Calculated properties

With PBE+D3(BJ), we obtain for a free-standing 2D crystal of CdI2-type MgI2 (1 ML) a CBM effective mass of 0.40 mₑ.

Calculations on In2Ga4AsSb5 (Pm) with r2SCAN+SOC (remark: doubtful: it includes the strain energy of another functional's geometry) yield a ΔE_f of -0.2 eV per atom.